First-principles data

crystal & case & functional & remark & result \\
\hline
α-SiO$_{2}$(0001) (quartz) with 9.7 geminal Si–OH groups per nm² & F atom (in CF2; bonded to C; one of 2 alike) of reacted CF2 (turned into CHF2O (with OH from the slab, on Si)), θ = 0.70 nm⁻² & HSE06 ΔSCF on r2SCAN+rVV10 geometries & not checked against measurements; other products may be lower & core-level F 1s binding-energy shift (relative to F bonded to C in gaseous CF2) -3.07 eV \\
hydroxylated monoclinic HfO$_{2}$($\bar{1}$11) surface (2.3 terminal OH/nm², 2.3 bridging OH/nm²) & F atom (in F5W; bonded to W, and to Hf of the surface; F-W 2.10 Å, F-surface Hf 2.13 Å; one of 2 alike) of the adsorbed product of the step O-H* + WF6 → O-WF5* + HF, θ = 0.76 nm⁻² & HSE06 ΔSCF on r2SCAN+rVV10 geometries & not checked against measurements; the product may have lower forms & core-level F 1s binding-energy shift (relative to F bonded to W in gaseous WF6) -3.61 eV \\
corundum (alumina) & pair made of F replacing O and F replacing O, charge -2, atom: F with 3 Al at 1.77 to 2.31 Å, 1 F at 2.13 Å and 3 O at 2.18 to 2.27 Å, part of the defect & r2SCAN ΔSCF & such values missed their lab check, which had only other elements & core-level F 1s binding-energy shift (relative to F on O's site at charge +1) -4.59 eV; initial-state part of the F 1s shift (relative to F on O's site at charge +1) -4.60 eV; final-state (screening) part of the F 1s shift (relative to F on O's site at charge +1) 0.01 eV \\